{"compound": "Ti2Ni3Cu", "space_group": "No. 164", "method": "DFT-HSE06", "D(E) averaged from about 0.4 eV below to about 0.4 eV above E_F [states/eV per atom]": 0.621}
{"compound": "Ta3Al2C", "space_group": "No. 213", "method": "DFT (LDA)", "theoretical energy gap between occupied and unoccupied states [eV]": 0.000}